- inward migration of atomic nitrogen at the (0001) surface of ruthenium, adsorbed nitrogen at 10.5 atoms per nm² (6 per cell), only the most loosely bound atom below the surface, moving from its most favorable site at most 2.15 Å deep to the most favorable one between 2.15 and 4.3 Å deep: rev-vdW-DF2 (remark: not checked against measurements) overall energy barrier without zero-point correction 1.65 eV, ZPE correction to the activation energy -0.03 eV, pre-exp. factor (300 °C) 8.6e+12 s⁻¹
- sulfur outdiffusion at the rhodium (111) surface, 1.8 S/nm², most stable site at 2.15–4.3 Å depth → most stable site at depth ≤ 2.15 Å: BEEF-vdW on rescaled rev-vdW-DF2 geometries (remark: not checked against measurements; the saddle leads to a state with a displaced host atom) overall energy barrier without zero-point correction 0.72 eV
- Mo(110) at a terrace loading of 3.6 Br/nm², etch step *MoBr3 + *Br → MoBr4(g) (the Mo is an adatom, and takes Br from the terrace), 1.12 nm² surface cell: RPBE//r2SCAN+rVV10 (remark: not checked against measurements; the open-shell product is less sure) maximum energy climb along the path through desorption, from any state to a later one 3.93 eV
- outward diffusion of B at the ferromagnetic Co(0001) surface, B_sub → B_ads at 2.1 atoms nm⁻², minimum-energy sites, subsurface site taken within the first 2.15 Å: BEEF-vdW on rescaled rev-vdW-DF2 geometries (remark: not checked against measurements) overall energy barrier without zero-point correction 1.54 eV